Calculated properties

According to mBEEF, orthorhombic Sr₂Zn₄Ga₃Ge (space group C222) has a density of states within about 0.4 eV of the Fermi energy of 0.345 states/eV per atom.
According to HSE03, Na incorporated on the Cu sublattice (NaCu) in Heusler TiCu₂Al (1 in 16) has a density of states within about 0.4 eV of the Fermi energy of 0.359 states/eV per atom.
At the DFT-PBEsol level, rhombohedral Zr₂B (space group R3m) shows a density of states within about 0.4 eV of the Fermi energy of 0.822 states/eV per atom.
At the HSE12s level, Ag incorporated on the Cu sublattice (AgCu) in orthorhombic IrCu₂Al₄ (space group Cmmm) (25% Ag) shows a density of states within about 0.4 eV of the Fermi energy of 0.197 states/eV per atom.
At the r2SCAN+SOC level, hexagonal ZrW₂ (space group P6₃/mmc) shows a density of states within about 0.4 eV of the Fermi energy of 0.559 states/eV per atom.
According to BEEF-vdW, trigonal HfMoGe (space group P31m) has a density of states within about 0.4 eV of the Fermi energy of 0.876 states/eV per atom.
According to DFT-r2SCAN, Al substituting for Pd (11-fold site) in Pd2Si (space group P-62m) (8.33% Al) has a density of states within about 0.4 eV of the Fermi energy of 0.229 states/eV per atom.
According to DFT-r2SCAN, orthorhombic Si₂GeSn (space group Pmm2) has a density of states within about 0.4 eV of the Fermi energy of 0.078 states/eV per atom.
According to HSEsol, trigonal NaBa₂Ta₃O₉ (space group P3̄m1) has a density of states within about 0.4 eV of the Fermi energy of 0.170 states/eV per atom.
At the vdW-DF-cx level, monoclinic TiMo₃Ge₇Si (space group Pm) shows a density of states within about 0.4 eV of the Fermi energy of 0.425 states/eV per atom.
At the DFT-PBEsol level, tetragonal TiCo₄Ge₆ (space group I4̄2m) shows a density of states within about 0.4 eV of the Fermi energy of 0.607 states/eV per atom, an isotropic shear modulus μ (Hill approximation) of 65.25 GPa, a Hill-averaged Young's modulus of 172.0 GPa, a stiffness matrix element C11 of 261.9 GPa, a stiffness matrix element C12 of 89.10 GPa and a stiffness matrix element C13 of 112.3 GPa.
According to BEEF-vdW, tetragonal IrAlO₄ (space group I4₁md) has a density of states within about 0.4 eV of the Fermi energy of 0.335 states/eV per atom.
According to DFT-r2SCAN, orthorhombic Ta₂Nb₃Ru (space group Cmmm) has a density of states within about 0.4 eV of the Fermi energy of 0.735 states/eV per atom.
At the DFT-PBEsol level, As incorporated on the P sublattice (AsP) (site 1 of 2) in monoclinic La₅P₄S (space group C2/m) (1 in 12) shows a density of states within about 0.4 eV of the Fermi energy of 0.238 states/eV per atom.
According to DFT-HSE06, Pd incorporated on the Au sublattice (PdAu) in orthorhombic AuAg₂ (space group Immm) (1 in 9) (remark: doubtful) has a density of states within about 0.4 eV of the Fermi energy of 0.219 states/eV per atom.
At the WC level, In incorporated on the Sb sublattice (InSb) in enargite-type Cu₃SbS₄ (1 in 4) shows a density of states within about 0.4 eV of the Fermi energy of 0.397 states/eV per atom.